orthorhombic YScPdAu (Amm2)
functional: DFT-r2SCAN
main component V_zz of the EFG tensor at Pd: -10.4 ×10²¹ V/m²
Pd-site field-gradient asymmetry parameter: 0.70
magnitude of the Pd quadrupole coupling constant: 166 MHz
Pd NQR frequency ν_NQR (highest line): 46.1 MHz

orthorhombic BaLaAg3 (Cmcm)
functional: DFT-r2SCAN
main component V_zz of the EFG tensor at Ba: 2.78 ×10²¹ V/m²
Ba-site field-gradient asymmetry parameter: 0.44
magnitude of the Ba quadrupole coupling constant: 15.9 MHz
Ba NQR frequency ν_NQR (highest line): 8.18 MHz
main component V_zz of the EFG tensor at La: -1.05 ×10²¹ V/m²
La-site field-gradient asymmetry parameter: 0.05

Y2CrN4 (P21/m)
functional: DFT-r2SCAN
main component V_zz of the EFG tensor at Cr: 3.01 ×10²¹ V/m²
Cr-site field-gradient asymmetry parameter: 0.21
magnitude of the Cr quadrupole coupling constant: 10.9 MHz
Cr NQR frequency ν_NQR (highest line): 5.50 MHz

tetragonal Ni12AlGe3 (P4/mmm)
functional: DFT-r2SCAN
main component V_zz of the EFG tensor at Al: -0.06 ×10²¹ V/m²
Al-site field-gradient asymmetry parameter: 0.00
magnitude of the Al quadrupole coupling constant: 0.203 MHz
Al NQR frequency ν_NQR (highest line): 0.061 MHz

Ba2Pt3In5 (Ibam)
functional: DFT-r2SCAN
main component V_zz of the EFG tensor at Ba: 3.50 ×10²¹ V/m²
Ba-site field-gradient asymmetry parameter: 0.39
magnitude of the Ba quadrupole coupling constant: 20.0 MHz
Ba NQR frequency ν_NQR (highest line): 10.2 MHz

hexagonal Gd3Ni13B2 (P6/mmm)
functional: DFT-r2SCAN
main component V_zz of the EFG tensor at B: -0.60 ×10²¹ V/m²
B-site field-gradient asymmetry parameter: 0.00
magnitude of the B quadrupole coupling constant: 0.585 MHz
B NQR frequency ν_NQR (highest line): 0.293 MHz

GdMnGe2O7 (Cmme)
functional: r2SCAN+U
main component V_zz of the EFG tensor at Gd: 17.9 ×10²¹ V/m²
Gd-site field-gradient asymmetry parameter: 0.58
magnitude of the Gd quadrupole coupling constant: 550 MHz
Gd NQR frequency ν_NQR (highest line): 290 MHz
main component V_zz of the EFG tensor at Mn: 2.50 ×10²¹ V/m²
Mn-site field-gradient asymmetry parameter: 0.07

trigonal MnPtTeO6 (P-31c)
functional: r2SCAN+U
main component V_zz of the EFG tensor at Mn: -0.80 ×10²¹ V/m²
Mn-site field-gradient asymmetry parameter: 0.00
magnitude of the Mn quadrupole coupling constant: 6.35 MHz
Mn NQR frequency ν_NQR (highest line): 1.91 MHz
main component V_zz of the EFG tensor at Te: 7.28 ×10²¹ V/m²
Te-site field-gradient asymmetry parameter: 0.00

monoclinic Cs2TlInI4 (P2/m)
functional: r2SCAN+rVV10
main component V_zz of the EFG tensor at Tl: 2.36 ×10²¹ V/m²
Tl-site field-gradient asymmetry parameter: 0.02
main component V_zz of the EFG tensor at In: 0.87 ×10²¹ V/m²
In-site field-gradient asymmetry parameter: 0.03
magnitude of the In quadrupole coupling constant: 16.3 MHz
In NQR frequency ν_NQR (highest line): 2.71 MHz

tetragonal Ti2CrPt2CuAl2 (P-4m2)
functional: DFT-r2SCAN
main component V_zz of the EFG tensor at Ti: -1.70 ×10²¹ V/m²
Ti-site field-gradient asymmetry parameter: 0.89
magnitude of the Ti quadrupole coupling constant: 10.2 MHz
Ti NQR frequency ν_NQR (highest line): 2.00 MHz
main component V_zz of the EFG tensor at Cr: -1.33 ×10²¹ V/m²
Cr-site field-gradient asymmetry parameter: 0.00

PdIn6Bi2 (P-62m)
functional: r2SCAN+rVV10
main component V_zz of the EFG tensor at Pd: 2.09 ×10²¹ V/m²
Pd-site field-gradient asymmetry parameter: 0.00
magnitude of the Pd quadrupole coupling constant: 33.3 MHz
Pd NQR frequency ν_NQR (highest line): 9.99 MHz
main component V_zz of the EFG tensor at Bi: -16.0 ×10²¹ V/m²
Bi-site field-gradient asymmetry parameter: 0.00

rhombohedral Sr2MgPt (R3m)
functional: r2SCAN+rVV10
main component V_zz of the EFG tensor at Mg: 2.40 ×10²¹ V/m²
Mg-site field-gradient asymmetry parameter: 0.00
magnitude of the Mg quadrupole coupling constant: 11.5 MHz
Mg NQR frequency ν_NQR (highest line): 3.46 MHz